{"formula": "tetragonal Ag1 Cu1 Nb2", "sg": "P4mm", "xc": "DFT (LDA)", "remark": "without LO-TO splitting", "highest-frequency Γ mode without LO–TO splitting [cm-1]": 216}
{"formula": "θ-alumina", "sg": "C2/m", "case": "(001) biaxial strain, ε∥ = +4.5%, ε⊥ = 0", "xc": "DFT-PBE", "remark": "doubtful", "total energy per atom referenced to zero strain [meV/atom]": 49.15}